When Zn_Ge in cristobalite-like GeSe2 in I-42d, #122 (10% Zn doping) is calculated with DFT-PBEsol, the lattice constant a is 5.515 Å, the c-axis lattice parameter is 10.02 Å, the average distance from the dopant site to its 4 nearest neighbors is 2.429 Å and the change in cell volume per atom is -5.341 %. When the (010) TlGaO2 surface in Ima2, #46 (thickness t = 12.0 Å) is calculated with hybrid DFT (HSE06), the calculated band gap is 3.05 eV.